First-principles data

1. C₅H₆O₆U (P2₁/c, #14), (010) surface plane, top layer H, then H, H, HC (out of H₃C), O, O (out of CO), a half-occupied layer of C, a half-occupied layer of C, a half-occupied layer of C, C (out of CO), 2 H (out of H₃C), 2 O and O, from the bulk band edges: r²SCAN+rVV10 valence band maximum below the vacuum level 7.2 eV
2. orthorhombic SiP (Cmc21), (001) surface, ending in P over 2 P, from the bulk band edges: r²SCAN+rVV10 valence band maximum below the vacuum level 5.5 eV
3. Heusler GaPd₂Sc, (111) surface plane, top layer Sc, then Pd and, on the other side, top layer Pd, then Ga: DFT (r2SCAN) avg. surface energy γs 1.50 J/m2, average of the principal surface stresses (mean of both faces, tension positive) 2.6 N/m
4. Ag2SeF6 (P42/mnm), Ag vacancy: hybrid DFT (HSE06) (remark: further charges may be stable; By its imaginary polar vibration the perfect crystal would distort at 0 K, and these numbers are for the undistorted form) acceptor level (0/1-) above Ev 1.48 eV, acceptor level (0/1-) below Ec 2.69 eV
5. AlFeCo₂ (P4/mmm, #123), (100) surface plane, top layer a half-occupied layer of Co, then FeAl: DFT (r2SCAN) outward relaxation of surface Co atoms relative to the slab center 0.02 Å
6. Ba2SrPt (Pnna), (011) surface, ending in Ba over Ba and Pt: DFT (r2SCAN) E_vac − EF 2.3 eV
7. Hg₃B₂O₆ (R3̄c, #167), neutral vacancy on the Hg sublattice (VHg), mercury chemical potential at its upper limit: r²SCAN+rVV10 defect formation energy 4.0 eV
8. hexagonal Rb₃Sb, substitutional Sr impurity at the Rb site (SrRb), 2b (0, 0, 0.25): hybrid DFT (HSE06) donor level (1+/0) above Ev 0.63 eV, donor level (1+/0) below Ec 0.02 eV
9. Ga₃Y₁₀Sb₃ (P6̄2m, #189), (101̄1) surface plane, top layer YGa, then YSb: DFT (r2SCAN) E_vac − EF 3.4 eV
10. Ge₂TeSe (Pm, #6), vacancy on the Te sublattice (VTe): r²SCAN+rVV10 with HSE06 band edges (remark: further charges may be stable) transition level (2+/0) above Ev 0.10 eV, transition level (2+/0) below Ec 0.10 eV
11. 2H-CoAgO₂, substitutional Sr impurity at the Ag site (SrAg), growth conditions giving the lowest defect formation energy: r²SCAN with HSE06 band edges (remark: further charges may be stable) midgap formation energy 3.26 eV
12. Al₃InAs₄ (P4̄3m, #215), (210) surface plane, top layer a half-occupied layer of InAl, then As, from the bulk band edges: DFT (r2SCAN) EA 3.6 eV